DFT results

Calculations on As2Ca4N in I4/mmm, #139 with DFT (r2SCAN) yield a reflectivity for light of wavelength 450 nm of 21 %, a reflectivity for light of wavelength 550 nm of 13 %, a reflectivity for light of wavelength 633 nm of 7 % and a reflectivity for light of wavelength 650 nm of 6 %.

Calculations on A15 AuZr3 with DFT (r2SCAN) yield a reflectivity for light of wavelength 450 nm of 59 %, a reflectivity for light of wavelength 550 nm of 70 %, a reflectivity for light of wavelength 633 nm of 71 % and a reflectivity for light of wavelength 650 nm of 72 %.

Calculations on C8H8Cl2CoN4S2 in C2/c, #15 with r2SCAN+rVV10 yield an E_f of -0.15 eV atom⁻¹.

With r2SCAN+rVV10, we obtain for C13H8BrNOS in P2_1, #4 an avg. Bader vol. (C) of 10.5 Å^3, an avg. Bader vol. (H) of 6.1 Å^3, an avg. Bader vol. (O) of 17.8 Å^3, an avg. Bader vol. (N) of 16.4 Å^3, an avg. Bader vol. (S) of 14.5 Å^3 and an avg. Bader vol. (Br) of 36.5 Å^3.

Calculations on Sc3Ag2In4 in C2/m with DFT (r2SCAN) yield a number of electrons in occupied 3d states per Sc atom of 1.9, an occupied Sc 3d band center relative to the Fermi level of -1.52 eV, a number of electrons in occupied 4d states per Ag atom of 9.7, an occupied Ag 4d band center relative to the Fermi level of -5.28 eV, a number of electrons in occupied 5s states per In atom of 1.2 and an occupied In 5s band center relative to the Fermi level of -6.13 eV.

Calculations on Bi2Mg2Zn in Ibam, #72 with r2SCAN+rVV10 yield a Zn–Bi nearest-neighbor distance of 2.84 Å and a Mg–Bi nearest-neighbor distance of 3.00 Å.

With r2SCAN shifted to the HSE06 gap, we obtain for Ba3O6PrRh in R-3c, #167 (remark: 4f levels left out) a direct absorption onset at α = 1 μm⁻¹ of 3.64 eV, a computed absorption edge offset above Eg of 0.09 eV, a direct absorption onset at α = 10 μm⁻¹ of 3.87 eV, an α_dir(589 nm) of 0.00 per μm and a theoretical maximum power conversion efficiency of a 0.5 μm thick solar cell from direct absorption of 0.7 %.

Calculations on Fe2GePt in P4/mmm, #123 with hybrid DFT (HSE06) yield a computed band gap Eg of 0.00 eV.